First-principles data

When an In atom (bonded to 5 O at 2.09 to 2.17 Å) in non-crystalline In-Zn oxide of metal composition In:Zn = 5:1 (melt-quench model no. 7, without defects) is calculated with r2SCAN with semicore states (remark: such values missed their lab check, which had only other elements; a learned potential made the glass), the quadrupole coupling C_Q of ¹¹⁵In is 234 MHz.
When an In atom (bonded to 6 O; to 5 O without the defect; 3.04 Å from the defect) at an O vacancy with one H 3.1 Å away (charge -1; as H on metal; the missing O was bonded to 4 In; the metals nearest to the vacant site are In at 1.7 Å, In at 1.9 Å, In at 2.2 Å, In at 3.1 Å and In at 3.7 Å) in amorphous multicomponent oxide with In, Ga and Zn cations in a mole ratio of 10:1:1 is calculated with HSE06 on r2SCAN geometries (remark: such values missed their lab check, which had only other elements; a learned potential made the glass; it may ionize in a larger cell; metals trap two of the electrons, and in HSE06 such forms are almost never as stable as charge +1), the quadrupole coupling C_Q of ¹¹⁵In is -288 MHz.
When an In atom (bonded to 5 O; 2.89 Å from the defect) at an O vacancy holding one H (charge -1; as H on metal; the missing O was bonded to 1 In and 2 Ga; nearest metals Ga at 1.7 Å, Ga at 1.9 Å, In at 2.2 Å, In at 3.2 Å and Ga at 3.5 Å) in non-crystalline In-Ga oxide of metal composition In:Ga = 1:2 is calculated with DFT (r2SCAN) (remark: such values missed their lab check, which had only other elements; a learned potential made the glass; the structure isn't a minimum in HSE06; metals trap two of the electrons, and in HSE06 such forms are almost never as stable as charge +1), the quadrupole coupling C_Q of ¹¹⁵In is -160 MHz and the field-gradient asymmetry η is 0.14.
When an In atom (bonded to 6 O at 2.11 to 2.28 Å) in amorphous In₂O₃ (melt-quench model no. 5, without defects) is calculated with r2SCAN with semicore states (remark: such values missed their lab check, which had only other elements; a learned potential made the glass), the quadrupole coupling C_Q of ¹¹⁵In is -180 MHz.
When an In atom (bonded to 6 O; 3.81 Å from the defect) at interstitial H (charge -1; as H on metal; nearest metals Zn at 1.7 Å, In at 1.9 Å, Zn at 2.8 Å, Zn at 3.0 Å and Zn at 3.4 Å) in non-crystalline In-Zn oxide of metal composition In:Zn = 2:1 is calculated with DFT (r2SCAN) (remark: such values missed their lab check, which had only other elements; a learned potential made the glass; usually not the lowest form at this charge; includes a lasting rearrangement of the glass), the quadrupole coupling C_Q of ¹¹⁵In is -171 MHz and the field-gradient asymmetry η is 0.64.
We ran LAK on r2SCAN geometries on an In atom (bonded to 5 O; 3.30 Å from the defect) at interstitial H (charge -1; as a hydroxyl; nearest metals In at 2.6 Å, In at 2.7 Å, In at 2.8 Å, Zn at 3.2 Å and In at 3.2 Å) in amorphous In-Ga-Zn oxide (In:Ga:Zn = 4:1:1) (remark: such values missed their lab check, which had only other elements; a learned potential made the glass; it may ionize in a larger cell; metals trap two of the electrons, and in HSE06 such forms are almost never as stable as charge +1) and found that its quadrupole coupling C_Q of ¹¹⁵In is 326 MHz.
When an In atom (bonded to 6 O; to 5 O without the defect; 3.49 Å from the defect) at an O vacancy with one H 2.7 Å away (charge -1; as H on metal; the missing O was bonded to 1 In and 2 Zn; the metals nearest to the vacant site are Zn at 1.2 Å, Zn at 1.8 Å, In at 2.3 Å, Ga at 2.9 Å and Ga at 2.9 Å) in amorphous InGaZnO₄ is calculated with DFT (r2SCAN) (remark: such values missed their lab check, which had only other elements; a learned potential made the glass; metals trap two of the electrons, and in HSE06 such forms are almost never as stable as charge +1), the quadrupole coupling C_Q of ¹¹⁵In is -320 MHz and the field-gradient asymmetry η is 0.40.
We ran LAK on r2SCAN geometries on an In atom (bonded to 5 O at 2.08 to 2.20 Å) in amorphous multicomponent oxide with In, Ga and Zn cations in a mole ratio of 2:3:1 (melt-quench model no. 4, without defects) (remark: such values missed their lab check, which had only other elements; a learned potential made the glass) and found that its quadrupole coupling C_Q of ¹¹⁵In is -184 MHz.
We ran DFT (r2SCAN) on an In atom (bonded to 6 O; to 7 O without the defect; 2.41 Å from the defect) at an O vacancy holding two H (charge +2; as one H on metal and a hydroxyl; the missing O was bonded to 1 In and 2 Ga; nearest metals Ga at 2.0 Å, Ga at 2.1 Å, In at 2.4 Å, In at 3.0 Å and Ga at 3.7 Å) in non-crystalline In-Ga oxide of metal composition In:Ga = 2:1 (remark: such values missed their lab check, which had only other elements; a learned potential made the glass) and found that its quadrupole coupling C_Q of ¹¹⁵In is -110 MHz and its field-gradient asymmetry η is 0.31.
We ran DFT (r2SCAN) on an In atom (bonded to 4 O; 3.42 Å from the defect) at an O vacancy holding one H (charge +1; as H on metal; the missing O was bonded to 1 In and 2 Ga; nearest metals Ga at 1.9 Å, In at 2.3 Å, Ga at 2.8 Å, In at 3.5 Å and In at 3.6 Å) in non-crystalline In-Ga oxide of metal composition In:Ga = 1:1 (remark: such values missed their lab check, which had only other elements; a learned potential made the glass) and found that its quadrupole coupling C_Q of ¹¹⁵In is 348 MHz and its field-gradient asymmetry η is 0.63.
We ran DFT (r2SCAN) on an In atom (bonded to 5 O and 1 H; to 5 O without the defect; 2.07 Å from the defect) at interstitial H (charge -1; as H on metal; nearest metals In at 2.0 Å, In at 2.1 Å, In at 2.1 Å, In at 2.4 Å and In at 4.0 Å) in non-crystalline In-Ga oxide of metal composition In:Ga = 3:1 (remark: such values missed their lab check, which had only other elements; a learned potential made the glass; usually not the lowest form at this charge) and found that its quadrupole coupling C_Q of ¹¹⁵In is -251 MHz and its field-gradient asymmetry η is 0.59.
We ran LAK on r2SCAN geometries on an In atom (bonded to 5 O at 2.05 to 2.39 Å) in amorphous In-Ga-Zn oxide (In:Ga:Zn = 5:1:6) (defect-free, quenched sample 6) (remark: such values missed their lab check, which had only other elements; a learned potential made the glass) and found that its quadrupole coupling C_Q of ¹¹⁵In is -118 MHz.
We ran HSE06 on r2SCAN geometries on an In atom (bonded to 4 O and 1 H; to 4 O without the defect; 1.90 Å from the defect) at interstitial H (charge -1; as H on metal; nearest metals Zn at 1.7 Å, In at 1.9 Å, In at 2.8 Å, Zn at 2.8 Å and Zn at 2.9 Å) in amorphous In-Zn oxide (In:Zn = 1:5) (remark: such values missed their lab check, which had only other elements; a learned potential made the glass; usually not the lowest form at this charge) and found that its quadrupole coupling C_Q of ¹¹⁵In is 182 MHz.
We ran DFT (r2SCAN) on an In atom (with a share of the trapped electrons; neighbours O at 2.13, 2.14, 2.37 and 2.54 Å; nearest metal In at 2.88 Å; 3.0 Å from the defect) at interstitial H (charge -1; as a hydroxyl; nearest metals Zn at 2.4 Å, Zn at 2.6 Å, Ga at 2.7 Å, In at 2.7 Å and In at 3.0 Å) in amorphous multicomponent oxide with In, Ga and Zn cations in a mole ratio of 3:2:1 (remark: such values missed their lab check, which had only other elements; a learned potential made the glass; metals trap two of the electrons, and in HSE06 such forms are almost never as stable as charge +1; includes a lasting rearrangement of the glass) and found that its quadrupole coupling C_Q of ¹¹⁵In is 455 MHz and its field-gradient asymmetry η is 0.60.
When an In atom (bonded to 5 O; to 6 O without the defect; 2.44 Å from the defect) at an O vacancy with one H 2.1 Å away (charge -1; as H on metal; the missing O was bonded to 1 In, 1 Ga and 1 Zn; the metals nearest to the vacant site are Zn at 1.5 Å, Ga at 1.6 Å, In at 2.4 Å, Ga at 3.1 Å and Zn at 3.3 Å) in amorphous In-Ga-Zn oxide (In:Ga:Zn = 1:3:2) is calculated with HSE06 on r2SCAN geometries (remark: such values missed their lab check, which had only other elements; a learned potential made the glass; the structure isn't a minimum in HSE06; metals trap two of the electrons, and in HSE06 such forms are almost never as stable as charge +1), the quadrupole coupling C_Q of ¹¹⁵In is -215 MHz.
When an In atom (bonded to 6 O; 3.96 Å from the defect) at an O vacancy holding one H (charge -1; as H on metal; the missing O was bonded to 1 In and 2 Zn; nearest metals Zn at 1.6 Å, Zn at 1.8 Å, In at 1.8 Å, In at 2.8 Å and Zn at 2.8 Å) in amorphous multicomponent oxide with In, Ga and Zn cations in a mole ratio of 1:1:4 is calculated with HSE06 on r2SCAN geometries (remark: such values missed their lab check, which had only other elements; a learned potential made the glass; metals trap two of the electrons, and in HSE06 such forms are almost never as stable as charge +1), the quadrupole coupling C_Q of ¹¹⁵In is 178 MHz.
When an In atom (bonded to 6 O; 3.82 Å from the defect) at an O vacancy (charge +2; the missing O was bonded to 1 In and 2 Ga; nearest metals Ga at 1.8 Å, In at 2.4 Å, Ga at 2.7 Å, Ga at 3.2 Å and In at 3.6 Å) in amorphous multicomponent oxide with In, Ga and Zn cations in a mole ratio of 1:1:2 is calculated with LAK on r2SCAN geometries (remark: such values missed their lab check, which had only other elements; a learned potential made the glass), the quadrupole coupling C_Q of ¹¹⁵In is 113 MHz.
When an In atom (bonded to 6 O at 2.02 to 2.44 Å) in amorphous multicomponent oxide with In, Ga and Zn cations in a mole ratio of 1:4:1 (melt-quench model no. 4, without defects) is calculated with r2SCAN with semicore states (remark: such values missed their lab check, which had only other elements; a learned potential made the glass), the quadrupole coupling C_Q of ¹¹⁵In is -305 MHz.
We ran DFT (r2SCAN) on an In atom (bonded to 6 O; 3.71 Å from the defect) at an O vacancy (charge 0; the missing O was bonded to 2 In and 2 Zn; nearest metals In at 1.7 Å, In at 2.0 Å, Zn at 2.1 Å, Zn at 2.5 Å and In at 3.6 Å) in non-crystalline In-Zn oxide of metal composition In:Zn = 1:1 (remark: such values missed their lab check, which had only other elements; a learned potential made the glass) and found that its quadrupole coupling C_Q of ¹¹⁵In is -116 MHz and its field-gradient asymmetry η is 0.85.
We ran LAK on r2SCAN geometries on an In atom (bonded to 5 O; 3.94 Å from the defect) at an O vacancy holding one H (charge -1; as H on metal; the missing O was bonded to 4 In; nearest metals In at 1.8 Å, In at 1.9 Å, In at 2.1 Å, In at 2.8 Å and Ga at 3.7 Å) in amorphous multicomponent oxide with In, Ga and Zn cations in a mole ratio of 5:1:3 (remark: such values missed their lab check, which had only other elements; a learned potential made the glass; it may ionize in a larger cell; metals trap two of the electrons, and in HSE06 such forms are almost never as stable as charge +1) and found that its quadrupole coupling C_Q of ¹¹⁵In is -312 MHz.
When an In atom (bonded to 5 O; to 6 O without the defect; 2.84 Å from the defect) at an O vacancy holding one H (charge +1; as H on metal; the missing O was bonded to 1 In and 2 Ga; nearest metals Ga at 1.6 Å, Ga at 2.8 Å, In at 2.8 Å, In at 2.9 Å and Zn at 3.2 Å) in amorphous multicomponent oxide with In, Ga and Zn cations in a mole ratio of 1:2:1 is calculated with DFT (r2SCAN) (remark: such values missed their lab check, which had only other elements; a learned potential made the glass), the quadrupole coupling C_Q of ¹¹⁵In is 319 MHz and the field-gradient asymmetry η is 0.77.
When an In atom (bonded to 6 O at 2.05 to 2.22 Å) in amorphous multicomponent oxide with In, Ga and Zn cations in a mole ratio of 2:1:3 (melt-quench model no. 7, without defects) is calculated with LAK on r2SCAN geometries (remark: such values missed their lab check, which had only other elements; a learned potential made the glass), the quadrupole coupling C_Q of ¹¹⁵In is -158 MHz.
We ran LAK on r2SCAN geometries on an In atom (bonded to 5 O at 2.09 to 2.17 Å) (the lower in coupling of 2 such) in amorphous multicomponent oxide with In, Ga and Zn cations in a mole ratio of 3:1:1 (melt-quench model no. 8, without defects) (remark: such values missed their lab check, which had only other elements; a learned potential made the glass) and found that its quadrupole coupling C_Q of ¹¹⁵In is 137 MHz.